Simulation summary

Task: estimate the ωB97M-V//ωB97X-D3(BJ) result for gaseous Ru(PhEt)⁻ (anion of: (ethylbenzene)ruthenium).
Answer: spin multiplicity of the ground state 4

Q: What does ωB97M-V//ωB97X-D3(BJ) give for gaseous RuMeCl2⁺ (cation of: dichloro(methyl)ruthenium) (remark: a ground state's spin is unsure)?
A: The spin multiplicity of the ground state is 3.

Task: estimate the ωB97M-V//ωB97X-D3(BJ) result for gaseous IrH(chd)⁺ (cation of: (1,3-cyclohexadiene)hydridoiridium).
Answer: spin multiplicity of the ground state 2

Q: What does ωB97M-V//PBE0-D3(BJ) give for gaseous Sn(iPr-fmd)2 (iPr-fmd: N,N'-diisopropylformamidinato)?
A: The ground-state spin multiplicity is 1.

Task: estimate the ωB97M-V//PBE0-D3(BJ) result for gaseous Ge(NEt2)2.
Answer: ground-state spin multiplicity 1

Task: estimate the ωB97M-V//ωB97X-D3(BJ) result for gaseous TiCpCl2⁻ (anion of: dichloro(cyclopentadienyl)titanium).
Answer: spin multiplicity of the ground state 3

Q: What does ωB97M-V//ωB97X-D3(BJ) give for gaseous TaCl2⁻ (anion of: tantalum dichloride) (remark: a ground state's spin is unsure)?
A: The spin multiplicity of the ground state is 3.

Task: estimate the ωB97M-V//PBE0-D3(BJ) result for gaseous SiEt2.
Answer: ground-state spin multiplicity 1